When Bi substituting for Si in Nb5Si3 (space group P63/mcm) (1 in 12) is calculated with r2SCAN meta-GGA (remark: doubtful: the average over energy may be far from the value at the Fermi level itself, and can even change the other way), the near-Fermi-level density of states (DOS, window half-width ≈ 0.4 eV) is 0.555 states/eV per atom.
We ran DFT-LDA on the (11-20) surface of KScSe2 (space group R-3m) (3.9 Å film) and found that its ionization energy is 5.4 eV.
When Al substituting for Ge (next to 2 C and 2 Ge) in Ge4SiC (space group I-4m2) (1 in 20) is calculated with OFR2 (remark: doubtful: it includes the strain energy of another functional's geometry), the substitution energy E_sub is -0.6 eV.
When a (11-20)-oriented TaTi2O6 surface (space group P-31m) (5.0 Å slab) is calculated with DFT (PBEsol), the CBM depth below vacuum is 4.3 eV.
When the (11-20) surface of Pb2STe (space group R3m) (10.6 Å film) is calculated with MS0, the ionization energy is 4.7 eV.
We ran DFT (PBEsol) on a neutral oxygen interstitial defect in Fr2CuF6 (space group Fm-3m) (cell size N_atoms = 36) (remark: doubtful: the cells may differ in a second way, such as a distortion that only some of them made, so their differences needn't come from the stated change) and found that its near-Fermi-level density of states (DOS, window half-width ≈ 0.4 eV) is 0.320 states/eV per atom.
When silicon replacing carbon in Ta3Al2C (space group P4_132) (substitution level 1/4) is calculated with r2SCAN meta-GGA, the substitution energy E_sub is 2.8 eV.
When a neutral selenium vacancy defect (site 1 of 3) in Sc5GeSe5 (space group P-1) (33-atom supercell, referenced to the pure elements) is calculated with HSE06 hybrid DFT (remark: doubtful: it includes the strain energy of another functional's geometry), the E_form is 4.5 eV.